Relaxed structures from a DFT study of the etch step (*N)2(*NH)Si(CF3) + HF(g) + H2O(g) → (*N)2SiF(CF3) + *NH2 + H2O(g) (HF breaking the Si-N back bond (to *NH), with H2O as the proton's relay) on β-Si3N4(0001) with 6.0 NH2 and 6.0 NH per nm²

They can include metastable forms, forms that only their symmetry keeps from distorting, and reference structures, such as a clean host or a free molecule. Many lattices were held, and may come from another functional. Learned potentials proposed many of the starting structures, and made any amorphous part.

A slab (1 C, 4 F, 46 H, 68 N, 1 O and 45 Si atoms), relaxed in r2SCAN+rVV10 with the first 60 atoms held:
165
Lattice="13.1581 0 0 -6.5791 11.3953 0 0 0 25" pbc="T T F"
H 10.907 0.976 6
H 6.859 1.361 6
H 1.971 1.461 6
H 4.328 4.775 6
H 0.28 5.159 6
H 8.55 5.26 6
H -2.251 8.573 6
H 6.859 8.958 6
H 1.971 9.058 6
H 4.546 1.866 6.36
H -0.657 2.727 6.36
H 9.269 3.005 6.359
H -2.033 5.664 6.36
H 5.922 6.525 6.36
H 2.689 6.803 6.359
H 4.546 9.463 6.36
H -0.657 10.323 6.36
H -3.89 10.602 6.359
N 8.772 0 7.197
Si 10.487 0.212 7.197
Si 7.731 1.379 7.197
Si 1.52 2.207 7.197
N -0.203 2.392 7.197
N 4.609 2.426 7.197
N 8.752 2.779 7.197
N 2.193 3.798 7.197
Si 3.908 4.011 7.197
Si 1.152 5.177 7.197
Si 8.099 6.006 7.197
N -1.97 6.225 7.197
N 6.376 6.191 7.197
N 2.173 6.577 7.197
N -4.386 7.597 7.197
Si -2.672 7.809 7.197
Si 7.731 8.975 7.197
Si 1.52 9.804 7.197
N -0.203 9.989 7.197
N 4.609 10.023 7.197
N -4.406 10.375 7.197
N 4.386 0 8.649
N 10.985 1.02 8.649
N 1.97 1.372 8.649
N 6.783 1.406 8.649
Si 5.059 1.591 8.649
Si -1.152 2.42 8.649
Si 9.251 3.586 8.649
N -2.193 3.799 8.649
N 4.406 4.818 8.649
N 0.203 5.205 8.649
N 8.549 5.171 8.649
Si -1.52 5.389 8.649
Si 5.427 6.218 8.649
Si 2.672 7.384 8.649
N 4.386 7.597 8.649
N -2.173 8.617 8.649
N 1.97 8.969 8.649
N 6.782 9.003 8.649
Si 5.059 9.188 8.649
Si -1.152 10.017 8.649
Si -3.908 11.183 8.649
Si 10.492 0.198 10.1
Si 7.74 1.389 10.101
Si 1.509 2.21 10.094
N -0.218 2.388 10.098
N 4.614 2.413 10.095
N 8.761 2.791 10.094
N 2.192 3.799 10.127
Si 3.914 4.001 10.101
Si 1.159 5.191 10.1
Si 8.085 6.009 10.101
N -1.96 6.211 10.096
N 6.36 6.191 10.092
N 2.18 6.592 10.096
N -4.385 7.598 10.122
Si -2.665 7.798 10.104
Si 7.738 8.985 10.102
Si 1.505 9.804 10.102
N -0.218 9.987 10.093
N 4.621 10.012 10.096
N -4.399 10.389 10.094
N 2.194 11.394 10.129
N 1.965 1.372 11.549
Si 5.077 1.578 11.548
N 10.982 1.005 11.556
N 6.795 1.408 11.552
Si -1.173 2.406 11.551
Si 9.238 3.611 11.554
N 4.407 4.805 11.553
N 0.214 5.212 11.556
N 8.531 5.181 11.551
Si -1.51 5.388 11.56
Si 5.419 6.21 11.555
Si 2.674 7.407 11.553
N 4.39 7.603 11.645
N -2.165 8.595 11.558
N 1.952 8.975 11.557
N 6.801 9.018 11.556
Si 5.084 9.189 11.56
Si -1.161 9.998 11.556
Si -3.906 11.183 11.559
N -2.19 11.39 11.643
N 10.963 3.797 11.657
N -0.159 2.402 12.936
N 4.56 2.453 12.922
N 8.734 2.724 12.922
N -2.001 6.249 12.947
N 6.417 6.21 12.935
N 2.184 6.526 12.934
N -0.155 10.015 12.936
N 4.569 10.062 12.938
N -4.417 10.34 12.946
Si 10.468 0.23 13.017
Si 7.717 1.361 13.018
Si 1.533 2.229 12.972
Si 3.907 4.028 13.018
Si 1.156 5.169 13.003
Si 8.113 6.009 13.027
Si -2.677 7.824 13.031
Si 7.728 8.962 13.027
Si 1.537 9.803 13.023
N 2.197 3.799 13.148
N 8.767 0.001 13.185
N -4.38 7.596 13.159
H -0.517 3.038 13.641
H -2.408 5.622 13.642
H 2.941 6.479 13.619
H 6.085 6.89 13.623
H 4.187 9.427 13.639
H -0.522 10.659 13.637
H 4.42 1.843 13.719
H 9.429 2.776 13.66
H -3.702 10.331 13.674
N 6.734 1.316 14.44
N 4.324 4.903 14.439
N 8.638 5.176 14.42
N -2.237 8.71 14.441
N 6.724 8.852 14.426
N 2.101 8.976 14.428
N 10.933 1.106 14.461
N 0.196 5.153 14.464
H 11.936 1.094 14.622
H 8.275 4.264 14.645
H 5.294 5.148 14.586
H -0.393 5.976 14.567
H 1.797 8.022 14.567
H -1.252 8.902 14.563
H 6.123 9.643 14.614
C 1.846 1.413 14.729
H 6.191 2.137 14.67
F 3.069 0.871 14.997
F 0.933 0.48 15.094
H -1.02 4.08 15.242
H 8.94 5.692 15.236
H 10.48 0.69 15.27
H 7.207 0.968 15.263
H 11.032 2.958 15.321
H 3.884 4.575 15.29
H 0.805 5.068 15.275
H -2.62 8.308 15.29
H 7.238 8.598 15.261
H 2.049 9.506 15.288
F 1.697 2.418 15.651
O -1.735 3.704 15.817
H -2.379 5 16.254
F -2.632 5.916 16.49

A slab (1 C, 4 F, 46 H, 68 N, 1 O and 45 Si atoms), relaxed in r2SCAN+rVV10 with the first 60 atoms held:
165
Lattice="13.1581 0 0 -6.5791 11.3953 0 0 0 25" pbc="T T F"
H 10.907 0.976 6
H 6.859 1.361 6
H 1.971 1.461 6
H 4.328 4.775 6
H 0.28 5.159 6
H 8.55 5.26 6
H -2.251 8.573 6
H 6.859 8.958 6
H 1.971 9.058 6
H 4.546 1.866 6.36
H -0.657 2.727 6.36
H 9.269 3.005 6.359
H -2.033 5.664 6.36
H 5.922 6.525 6.36
H 2.689 6.803 6.359
H 4.546 9.463 6.36
H -0.657 10.323 6.36
H -3.89 10.602 6.359
N 8.772 0 7.197
Si 10.487 0.212 7.197
Si 7.731 1.379 7.197
Si 1.52 2.207 7.197
N -0.203 2.392 7.197
N 4.609 2.426 7.197
N 8.752 2.779 7.197
N 2.193 3.798 7.197
Si 3.908 4.011 7.197
Si 1.152 5.177 7.197
Si 8.099 6.006 7.197
N -1.97 6.225 7.197
N 6.376 6.191 7.197
N 2.173 6.577 7.197
N -4.386 7.597 7.197
Si -2.672 7.809 7.197
Si 7.731 8.975 7.197
Si 1.52 9.804 7.197
N -0.203 9.989 7.197
N 4.609 10.023 7.197
N -4.406 10.375 7.197
N 4.386 0 8.649
N 10.985 1.02 8.649
N 1.97 1.372 8.649
N 6.783 1.406 8.649
Si 5.059 1.591 8.649
Si -1.152 2.42 8.649
Si 9.251 3.586 8.649
N -2.193 3.799 8.649
N 4.406 4.818 8.649
N 0.203 5.205 8.649
N 8.549 5.171 8.649
Si -1.52 5.389 8.649
Si 5.427 6.218 8.649
Si 2.672 7.384 8.649
N 4.386 7.597 8.649
N -2.173 8.617 8.649
N 1.97 8.969 8.649
N 6.782 9.003 8.649
Si 5.059 9.188 8.649
Si -1.152 10.017 8.649
Si -3.908 11.183 8.649
N 8.773 -0.001 10.129
Si 10.491 0.198 10.1
Si 7.739 1.39 10.104
Si 1.507 2.212 10.093
N -0.219 2.388 10.099
N 4.615 2.413 10.095
N 8.762 2.793 10.1
N 2.19 3.8 10.125
Si 3.913 4 10.1
Si 1.157 5.192 10.1
Si 8.087 6.009 10.102
N -1.961 6.212 10.094
N 6.36 6.186 10.094
N 2.177 6.593 10.096
N -4.385 7.599 10.123
Si -2.665 7.799 10.102
Si 7.738 8.986 10.1
Si 1.506 9.804 10.102
N -0.218 9.99 10.093
N 4.616 10.01 10.092
N -4.4 10.39 10.093
N 1.965 1.376 11.547
N 6.794 9.016 11.55
Si 5.076 9.176 11.549
N 10.985 1.003 11.557
N 6.797 1.413 11.557
Si 5.079 1.583 11.551
Si -1.171 2.406 11.556
Si 9.244 3.612 11.56
N 4.402 4.801 11.555
N 0.212 5.215 11.555
N 8.54 5.188 11.555
Si -1.509 5.393 11.558
Si 5.416 6.202 11.556
Si 2.665 7.402 11.558
N 4.384 7.591 11.642
N -2.166 8.604 11.551
N 1.949 8.975 11.559
Si -1.16 10.005 11.556
Si -3.907 11.188 11.555
N -2.191 11.394 11.643
N -2.191 3.801 11.658
N -0.159 2.399 12.94
N 4.553 2.454 12.924
N 8.736 2.741 12.935
N 6.417 6.205 12.937
N -2.009 6.265 12.938
N 2.168 6.525 12.943
N -0.157 10.022 12.939
N 4.554 10.039 12.921
N -4.429 10.352 12.941
Si 10.471 0.212 13.01
Si 7.72 1.375 13.029
Si 1.53 2.227 12.972
Si 3.899 4.027 13.02
Si 1.14 5.165 13.012
Si 8.115 6.02 13.022
Si -2.684 7.837 13.019
Si 7.717 8.974 13.021
Si 1.537 9.812 13.023
N 8.769 0.01 13.179
N 2.189 3.799 13.154
N -4.387 7.614 13.159
H -0.504 3.046 13.643
H -2.429 5.636 13.625
H 2.926 6.475 13.626
H 6.08 6.883 13.623
H 4.156 9.408 13.618
H -0.511 10.681 13.633
H 4.433 1.847 13.726
H 9.354 2.872 13.729
H -3.713 10.347 13.666
N 6.734 1.329 14.449
N 4.317 4.905 14.44
N 0.14 5.121 14.444
N 8.684 5.234 14.439
N -2.25 8.733 14.423
N 6.71 8.862 14.418
N 2.104 8.988 14.429
N 11.01 0.99 14.478
H 6.205 2.173 14.631
H 5.292 5.129 14.591
H -0.398 5.972 14.579
H 1.804 8.034 14.57
H -1.279 8.947 14.596
H 6.069 9.626 14.58
H 11.994 0.815 14.663
C 1.856 1.412 14.73
H 8.331 4.336 14.737
F 3.082 0.871 14.991
F 0.95 0.47 15.103
H 11.236 2.587 15.125
H -1.373 4.07 15.238
H 8.778 5.841 15.243
H 10.468 0.653 15.269
H 7.291 1.13 15.274
H 3.875 4.575 15.289
H 0.693 4.919 15.272
H -2.745 8.503 15.274
H 7.221 8.649 15.266
H 2.051 9.523 15.286
F 1.709 2.413 15.653
O -1.883 3.388 15.717
H 9.836 3.301 16.129
F 8.919 3.002 16.304

A slab (1 C, 4 F, 46 H, 68 N, 1 O and 45 Si atoms), relaxed in r2SCAN+rVV10 with the first 60 atoms held:
165
Lattice="13.1581 0 0 -6.5791 11.3953 0 0 0 25" pbc="T T F"
H 10.907 0.976 6
H 6.859 1.361 6
H 1.971 1.461 6
H 4.328 4.775 6
H 0.28 5.159 6
H 8.55 5.26 6
H -2.251 8.573 6
H 6.859 8.958 6
H 1.971 9.058 6
H 4.546 1.866 6.36
H -0.657 2.727 6.36
H 9.269 3.005 6.359
H -2.033 5.664 6.36
H 5.922 6.525 6.36
H 2.689 6.803 6.359
H 4.546 9.463 6.36
H -0.657 10.323 6.36
H -3.89 10.602 6.359
N 8.772 0 7.197
Si 10.487 0.212 7.197
Si 7.731 1.379 7.197
Si 1.52 2.207 7.197
N -0.203 2.392 7.197
N 4.609 2.426 7.197
N 8.752 2.779 7.197
N 2.193 3.798 7.197
Si 3.908 4.011 7.197
Si 1.152 5.177 7.197
Si 8.099 6.006 7.197
N -1.97 6.225 7.197
N 6.376 6.191 7.197
N 2.173 6.577 7.197
N -4.386 7.597 7.197
Si -2.672 7.809 7.197
Si 7.731 8.975 7.197
Si 1.52 9.804 7.197
N -0.203 9.989 7.197
N 4.609 10.023 7.197
N -4.406 10.375 7.197
N 4.386 0 8.649
N 10.985 1.02 8.649
N 1.97 1.372 8.649
N 6.783 1.406 8.649
Si 5.059 1.591 8.649
Si -1.152 2.42 8.649
Si 9.251 3.586 8.649
N -2.193 3.799 8.649
N 4.406 4.818 8.649
N 0.203 5.205 8.649
N 8.549 5.171 8.649
Si -1.52 5.389 8.649
Si 5.427 6.218 8.649
Si 2.672 7.384 8.649
N 4.386 7.597 8.649
N -2.173 8.617 8.649
N 1.97 8.969 8.649
N 6.782 9.003 8.649
Si 5.059 9.188 8.649
Si -1.152 10.017 8.649
Si -3.908 11.183 8.649
N 8.773 -0.001 10.13
Si 10.493 0.199 10.101
Si 7.739 1.388 10.101
Si 1.507 2.212 10.094
N -0.22 2.387 10.099
N 4.615 2.413 10.095
N 8.759 2.792 10.095
N 2.192 3.799 10.122
Si 3.913 4 10.1
Si 1.159 5.191 10.102
Si 8.085 6.009 10.099
N -1.963 6.211 10.095
N 6.36 6.189 10.094
N 2.18 6.592 10.094
N -4.387 7.597 10.128
Si -2.665 7.798 10.103
Si 7.737 8.986 10.103
Si 1.506 9.803 10.103
N -0.218 9.988 10.094
N 4.62 10.012 10.094
N -4.4 10.389 10.094
N 1.958 1.372 11.55
N 10.985 1.004 11.559
N 6.795 1.411 11.554
Si 5.076 1.583 11.55
Si -1.168 2.408 11.559
Si 9.245 3.606 11.552
N 4.409 4.801 11.553
N 0.217 5.214 11.553
N 8.535 5.18 11.554
Si -1.5 5.389 11.556
Si 5.413 6.206 11.555
Si 2.666 7.401 11.556
N 4.385 7.597 11.643
N -2.173 8.602 11.554
N 1.953 8.976 11.557
N 6.796 9.017 11.556
Si 5.077 9.182 11.555
Si -1.163 10.002 11.555
Si -3.908 11.188 11.556
N -2.192 11.393 11.643
N -2.194 3.799 11.656
N 4.564 2.458 12.926
N 8.734 2.73 12.928
N 6.418 6.219 12.936
N -2.015 6.265 12.927
N 2.168 6.527 12.934
N -0.157 10.015 12.935
N 4.558 10.046 12.934
N -4.419 10.343 12.942
Si 10.471 0.22 13.014
Si 7.716 1.36 13.02
Si 1.522 2.231 12.973
N -0.17 2.41 12.952
Si 3.897 4.029 13.019
Si 1.139 5.167 13.027
Si 8.114 6.025 13.005
Si -2.681 7.835 13.027
Si 7.719 8.973 13.027
Si 1.535 9.802 13.024
N 2.193 3.795 13.14
N 8.769 0.002 13.183
N -4.386 7.606 13.177
H 9.451 2.733 13.646
H -0.491 3.112 13.624
H 2.911 6.495 13.633
H 6.086 6.909 13.614
H 4.152 9.411 13.623
H -0.522 10.657 13.639
H 4.395 1.842 13.713
H -2.302 5.639 13.673
H -3.706 10.344 13.67
N 6.735 1.312 14.441
N 4.31 4.909 14.435
N 0.154 5.069 14.418
N -2.239 8.72 14.434
N 6.713 8.868 14.426
N 2.096 8.976 14.43
N 10.96 1.073 14.461
N 8.592 5.161 14.452
H 11.97 1.113 14.565
H 8.077 4.29 14.557
H 5.273 5.161 14.602
H 1.779 8.028 14.579
H -1.258 8.897 14.595
H 6.076 9.641 14.569
C 1.847 1.406 14.725
H 6.16 2.115 14.654
H -0.472 5.823 14.657
F 3.074 0.857 14.981
F 0.937 0.468 15.091
H 9.991 4.171 15.238
H 10.572 0.606 15.278
H 7.224 1.001 15.271
H 10.709 2.76 15.261
H 3.826 4.641 15.282
H 0.53 4.656 15.263
H 8.419 5.738 15.272
H -2.702 8.434 15.286
H 7.238 8.697 15.275
H 2.05 9.513 15.287
F 1.708 2.402 15.652
O 10.508 3.557 15.803
H -1.527 4.23 16.601
F -0.843 4.695 17.105

A slab (1 C, 4 F, 46 H, 68 N, 1 O and 45 Si atoms), relaxed in r2SCAN+rVV10 with the first 60 atoms held:
165
Lattice="13.1581 0 0 -6.5791 11.3953 0 0 0 25" pbc="T T F"
H 10.907 0.976 6
H 6.859 1.361 6
H 1.971 1.461 6
H 4.328 4.775 6
H 0.28 5.159 6
H 8.55 5.26 6
H -2.251 8.573 6
H 6.859 8.958 6
H 1.971 9.058 6
H 4.546 1.866 6.36
H -0.657 2.727 6.36
H 9.269 3.005 6.359
H -2.033 5.664 6.36
H 5.922 6.525 6.36
H 2.689 6.803 6.359
H 4.546 9.463 6.36
H -0.657 10.323 6.36
H -3.89 10.602 6.359
N 8.772 0 7.197
Si 10.487 0.212 7.197
Si 7.731 1.379 7.197
Si 1.52 2.207 7.197
N -0.203 2.392 7.197
N 4.609 2.426 7.197
N 8.752 2.779 7.197
N 2.193 3.798 7.197
Si 3.908 4.011 7.197
Si 1.152 5.177 7.197
Si 8.099 6.006 7.197
N -1.97 6.225 7.197
N 6.376 6.191 7.197
N 2.173 6.577 7.197
N -4.386 7.597 7.197
Si -2.672 7.809 7.197
Si 7.731 8.975 7.197
Si 1.52 9.804 7.197
N -0.203 9.989 7.197
N 4.609 10.023 7.197
N -4.406 10.375 7.197
N 4.386 0 8.649
N 10.985 1.02 8.649
N 1.97 1.372 8.649
N 6.783 1.406 8.649
Si 5.059 1.591 8.649
Si -1.152 2.42 8.649
Si 9.251 3.586 8.649
N -2.193 3.799 8.649
N 4.406 4.818 8.649
N 0.203 5.205 8.649
N 8.549 5.171 8.649
Si -1.52 5.389 8.649
Si 5.427 6.218 8.649
Si 2.672 7.384 8.649
N 4.386 7.597 8.649
N -2.173 8.617 8.649
N 1.97 8.969 8.649
N 6.782 9.003 8.649
Si 5.059 9.188 8.649
Si -1.152 10.017 8.649
Si -3.908 11.183 8.649
Si 10.492 0.198 10.1
Si 7.74 1.389 10.101
Si 1.509 2.21 10.094
N -0.218 2.388 10.098
N 4.614 2.413 10.095
N 8.76 2.792 10.094
N 2.192 3.799 10.127
Si 3.915 4.001 10.101
Si 1.159 5.191 10.1
Si 8.085 6.009 10.101
N -1.96 6.211 10.096
N 6.36 6.191 10.092
N 2.18 6.592 10.096
N -4.385 7.598 10.124
Si -2.666 7.798 10.104
Si 7.738 8.985 10.103
Si 1.505 9.804 10.102
N -0.218 9.987 10.094
N 4.621 10.012 10.095
N -4.399 10.389 10.094
N 2.194 11.394 10.13
N 1.965 1.372 11.549
Si 5.077 1.578 11.548
N 10.982 1.006 11.556
N 6.794 1.408 11.552
Si -1.173 2.406 11.551
Si 9.238 3.611 11.554
N 4.407 4.805 11.553
N 0.214 5.213 11.557
N 8.531 5.181 11.551
Si -1.509 5.388 11.56
Si 5.419 6.211 11.555
Si 2.674 7.407 11.553
N 4.39 7.603 11.644
N -2.166 8.596 11.558
N 1.952 8.975 11.557
N 6.8 9.018 11.556
Si 5.084 9.19 11.56
Si -1.162 9.998 11.556
Si -3.906 11.183 11.559
N -2.19 11.39 11.644
N 10.964 3.798 11.657
N -0.158 2.402 12.936
N 4.56 2.453 12.922
N 8.735 2.723 12.922
N -2.002 6.25 12.947
N 6.417 6.213 12.935
N 2.185 6.526 12.935
N -0.156 10.015 12.936
N 4.568 10.061 12.938
N -4.417 10.341 12.946
Si 10.468 0.23 13.017
Si 7.717 1.361 13.018
Si 1.534 2.229 12.971
Si 3.908 4.028 13.017
Si 1.157 5.169 13.003
Si 8.113 6.009 13.027
Si -2.677 7.825 13.031
Si 7.728 8.962 13.027
Si 1.537 9.803 13.023
N 2.199 3.799 13.148
N 8.767 0.001 13.185
N -4.38 7.597 13.161
H -0.516 3.039 13.641
H -2.408 5.623 13.642
H 2.943 6.477 13.618
H 6.086 6.894 13.622
H 4.182 9.426 13.637
H -0.522 10.659 13.636
H 4.418 1.842 13.718
H 9.434 2.771 13.657
H -3.702 10.332 13.674
N 6.732 1.316 14.438
N 4.327 4.903 14.438
N 8.639 5.174 14.418
N -2.239 8.712 14.441
N 6.722 8.855 14.424
N 2.1 8.976 14.428
N 10.934 1.106 14.461
N 0.197 5.151 14.464
H 11.937 1.095 14.622
H 8.278 4.26 14.638
H 5.297 5.15 14.582
H -0.393 5.974 14.567
H 1.799 8.021 14.563
H -1.254 8.904 14.567
H 6.118 9.645 14.607
C 1.848 1.416 14.73
H 6.188 2.137 14.667
F 3.07 0.87 14.996
F 0.933 0.486 15.097
H -1.014 4.079 15.247
H 8.934 5.689 15.237
H 10.482 0.687 15.269
H 7.205 0.969 15.263
H 11.036 2.96 15.331
H 3.891 4.573 15.29
H 0.805 5.066 15.275
H -2.625 8.311 15.29
H 7.236 8.607 15.262
H 2.041 9.504 15.289
F 1.705 2.422 15.652
O -1.727 3.703 15.826
H -2.371 5 16.259
F -2.625 5.916 16.493

A slab (1 C, 4 F, 44 H, 68 N and 45 Si atoms), relaxed in r2SCAN+rVV10 with the first 60 atoms held:
162
Lattice="13.1581 0 0 -6.5791 11.3953 0 0 0 25" pbc="T T F"
H 10.907 0.976 6
H 6.859 1.361 6
H 1.971 1.461 6
H 4.328 4.775 6
H 0.28 5.159 6
H 8.55 5.26 6
H -2.251 8.573 6
H 6.859 8.958 6
H 1.971 9.058 6
H 4.546 1.866 6.36
H -0.657 2.727 6.36
H 9.269 3.005 6.359
H -2.033 5.664 6.36
H 5.922 6.525 6.36
H 2.689 6.803 6.359
H 4.546 9.463 6.36
H -0.657 10.323 6.36
H -3.89 10.602 6.359
N 8.772 0 7.197
Si 10.487 0.212 7.197
Si 7.731 1.379 7.197
Si 1.52 2.207 7.197
N -0.203 2.392 7.197
N 4.609 2.426 7.197
N 8.752 2.779 7.197
N 2.193 3.798 7.197
Si 3.908 4.011 7.197
Si 1.152 5.177 7.197
Si 8.099 6.006 7.197
N -1.97 6.225 7.197
N 6.376 6.191 7.197
N 2.173 6.577 7.197
N -4.386 7.597 7.197
Si -2.672 7.809 7.197
Si 7.731 8.975 7.197
Si 1.52 9.804 7.197
N -0.203 9.989 7.197
N 4.609 10.023 7.197
N -4.406 10.375 7.197
N 4.386 0 8.649
N 10.985 1.02 8.649
N 1.97 1.372 8.649
N 6.783 1.406 8.649
Si 5.059 1.591 8.649
Si -1.152 2.42 8.649
Si 9.251 3.586 8.649
N -2.193 3.799 8.649
N 4.406 4.818 8.649
N 0.203 5.205 8.649
N 8.549 5.171 8.649
Si -1.52 5.389 8.649
Si 5.427 6.218 8.649
Si 2.672 7.384 8.649
N 4.386 7.597 8.649
N -2.173 8.617 8.649
N 1.97 8.969 8.649
N 6.782 9.003 8.649
Si 5.059 9.188 8.649
Si -1.152 10.017 8.649
Si -3.908 11.183 8.649
N 8.764 0 10.132
Si 10.486 0.2 10.1
Si 7.725 1.386 10.1
N -0.213 2.375 10.118
N 4.608 2.419 10.078
N 8.733 2.792 10.088
Si 3.912 4.008 10.092
Si 1.153 5.18 10.111
Si 8.084 6.011 10.097
N -1.953 6.22 10.087
N 6.365 6.212 10.082
N 2.179 6.582 10.088
N -4.382 7.595 10.131
Si -2.662 7.796 10.101
Si 7.732 8.976 10.098
Si 1.513 9.796 10.104
N -0.211 9.98 10.095
N 4.618 10.015 10.093
N -4.41 10.378 10.081
Si 1.53 2.195 10.171
N 2.199 3.799 10.155
Si 5.042 1.546 11.496
Si -1.233 2.448 11.532
Si 9.197 3.608 11.546
N 4.45 4.819 11.529
Si -1.508 5.386 11.544
Si 5.429 6.244 11.54
Si -3.894 11.16 11.526
N 10.971 1.005 11.558
N 2.09 1.385 11.613
N 6.762 1.428 11.553
N 10.897 3.832 11.566
N 0.209 5.184 11.563
N 8.487 5.175 11.558
Si 2.659 7.379 11.555
N 4.378 7.607 11.644
N -2.161 8.576 11.561
N 1.964 8.964 11.554
N 6.795 9.01 11.553
Si 5.074 9.191 11.555
Si -1.153 9.974 11.55
N -2.18 11.357 11.598
N 4.351 2.383 12.885
N 8.716 2.717 12.939
N -2.019 6.232 12.941
N 6.423 6.271 12.926
N 2.175 6.439 12.894
N -0.16 9.999 12.933
N 4.568 10.06 12.937
N -4.333 10.253 12.891
Si 10.451 0.22 13.017
Si 7.698 1.34 13.013
N -0.422 2.668 13
Si 3.93 4.13 13.004
Si 1.137 5.062 13.048
Si 8.106 6.016 13.019
Si -2.683 7.808 13.027
Si 7.735 8.96 13.013
Si 1.525 9.78 13.021
N 2.168 11.375 13.147
N 2.263 3.761 13.245
N 8.772 7.59 13.184
Si 2.415 2.041 13.279
H -0.044 1.855 13.453
H 9.487 2.659 13.607
H -1.001 3.184 13.648
H -2.483 5.603 13.599
H 6.087 6.967 13.594
H 4.19 9.422 13.637
H 4.988 2.111 13.658
H 2.845 6.512 13.657
H -3.816 10.488 13.731
H -0.726 9.958 13.776
F 1.238 1.052 13.958
N 6.659 1.477 14.384
N 4.5 4.92 14.395
H 5.462 5.218 14.444
N 8.666 5.17 14.417
N 2.058 8.94 14.426
N 6.744 8.929 14.425
N 10.818 1.075 14.481
H 8.386 4.209 14.543
N 0.3 5.221 14.537
H -0.575 5.725 14.547
N -2.14 8.615 14.469
H 1.728 7.996 14.587
H 6.124 9.718 14.556
H 11.773 1.166 14.798
H 6.335 0.663 14.885
H -1.276 8.262 14.864
H 6.764 2.261 15.012
C 3.103 1.678 15.172
H 0.293 4.428 15.161
H -2.832 8.688 15.203
F 3.455 0.35 15.345
H 10.237 0.761 15.25
H 4.142 4.565 15.27
H 8.631 5.694 15.281
H 7.249 8.729 15.279
H 2.077 9.476 15.282
F 4.204 2.359 15.643
F 2.156 1.927 16.117

A slab (1 C, 4 F, 44 H, 68 N and 45 Si atoms), relaxed in r2SCAN+rVV10 with the first 60 atoms held:
162
Lattice="13.1581 0 0 -6.5791 11.3953 0 0 0 25" pbc="T T F"
H 10.907 0.976 6
H 6.859 1.361 6
H 1.971 1.461 6
H 4.328 4.775 6
H 0.28 5.159 6
H 8.55 5.26 6
H -2.251 8.573 6
H 6.859 8.958 6
H 1.971 9.058 6
H 4.546 1.866 6.36
H -0.657 2.727 6.36
H 9.269 3.005 6.359
H -2.033 5.664 6.36
H 5.922 6.525 6.36
H 2.689 6.803 6.359
H 4.546 9.463 6.36
H -0.657 10.323 6.36
H -3.89 10.602 6.359
N 8.772 0 7.197
Si 10.487 0.212 7.197
Si 7.731 1.379 7.197
Si 1.52 2.207 7.197
N -0.203 2.392 7.197
N 4.609 2.426 7.197
N 8.752 2.779 7.197
N 2.193 3.798 7.197
Si 3.908 4.011 7.197
Si 1.152 5.177 7.197
Si 8.099 6.006 7.197
N -1.97 6.225 7.197
N 6.376 6.191 7.197
N 2.173 6.577 7.197
N -4.386 7.597 7.197
Si -2.672 7.809 7.197
Si 7.731 8.975 7.197
Si 1.52 9.804 7.197
N -0.203 9.989 7.197
N 4.609 10.023 7.197
N -4.406 10.375 7.197
N 4.386 0 8.649
N 10.985 1.02 8.649
N 1.97 1.372 8.649
N 6.783 1.406 8.649
Si 5.059 1.591 8.649
Si -1.152 2.42 8.649
Si 9.251 3.586 8.649
N -2.193 3.799 8.649
N 4.406 4.818 8.649
N 0.203 5.205 8.649
N 8.549 5.171 8.649
Si -1.52 5.389 8.649
Si 5.427 6.218 8.649
Si 2.672 7.384 8.649
N 4.386 7.597 8.649
N -2.173 8.617 8.649
N 1.97 8.969 8.649
N 6.782 9.003 8.649
Si 5.059 9.188 8.649
Si -1.152 10.017 8.649
Si -3.908 11.183 8.649
N 8.761 0 10.131
Si 10.484 0.2 10.099
Si 7.727 1.39 10.101
N -0.215 2.373 10.113
N 4.611 2.42 10.079
N 8.737 2.793 10.09
Si 3.912 4.007 10.091
Si 1.156 5.177 10.107
Si 8.086 6.011 10.098
N -1.95 6.22 10.088
N 6.366 6.213 10.081
N 2.178 6.583 10.092
N -4.383 7.596 10.13
Si -2.662 7.795 10.1
Si 7.733 8.978 10.099
Si 1.511 9.797 10.103
N -0.211 9.978 10.094
N 4.615 10.014 10.093
N -4.409 10.381 10.082
Si 1.527 2.193 10.173
N 2.201 3.797 10.155
Si 5.043 1.548 11.498
Si -1.228 2.442 11.535
Si 9.209 3.61 11.549
N 4.45 4.823 11.527
Si -1.506 5.387 11.547
Si 5.432 6.248 11.538
Si -1.155 9.972 11.548
Si -3.892 11.162 11.528
N 10.964 1.007 11.554
N 2.098 1.388 11.616
N 6.764 1.435 11.555
N 10.911 3.831 11.576
N 0.213 5.174 11.561
N 8.496 5.176 11.557
Si 2.658 7.383 11.558
N 4.377 7.61 11.649
N -2.162 8.577 11.557
N 1.956 8.964 11.557
N 6.794 9.012 11.554
Si 5.073 9.196 11.557
N -2.175 11.358 11.604
N 4.357 2.387 12.887
N 8.724 2.724 12.941
N -2.002 6.245 12.937
N 6.431 6.274 12.92
N 2.175 6.45 12.913
N -0.16 9.99 12.931
N 4.565 10.069 12.936
N -4.331 10.251 12.887
Si 10.45 0.232 13.019
Si 7.704 1.352 13.012
N -0.382 2.567 12.975
Si 3.939 4.13 13.001
Si 1.144 5.066 13.031
Si 8.116 6.014 13.021
Si -2.679 7.812 13.027
Si 7.738 8.959 13.013
Si 1.527 9.788 13.022
N 2.164 11.381 13.149
N 2.27 3.771 13.248
N -4.381 7.591 13.187
Si 2.415 2.047 13.287
H -0.032 1.729 13.401
H 9.499 2.651 13.604
H -2.396 5.612 13.633
H 2.891 6.479 13.638
H 6.099 6.973 13.587
H 4.194 9.432 13.641
H 4.999 2.115 13.659
H -0.689 3.246 13.659
H -3.776 10.447 13.713
H -0.713 10.117 13.771
F 1.294 1.024 13.987
N 6.662 1.501 14.384
N 4.504 4.941 14.386
H 5.468 5.24 14.417
N 8.661 5.175 14.424
N 6.741 8.929 14.422
N 2.07 8.952 14.427
N 10.788 1.095 14.479
H 8.407 4.206 14.549
N 0.173 5.067 14.452
N -2.167 8.638 14.466
H -0.455 5.838 14.623
H 1.777 7.995 14.567
H 6.126 9.723 14.551
H 11.726 1.326 14.767
H -1.237 8.424 14.804
H 6.355 0.698 14.913
H 6.785 2.294 14.997
C 3.134 1.716 15.184
H -2.825 8.594 15.232
F 3.543 0.401 15.337
H 10.25 0.756 15.267
H 4.18 4.56 15.263
H 0.622 4.733 15.293
H 8.62 5.698 15.289
H 7.251 8.739 15.276
H 2.078 9.477 15.29
F 4.214 2.433 15.66
F 2.189 1.915 16.142
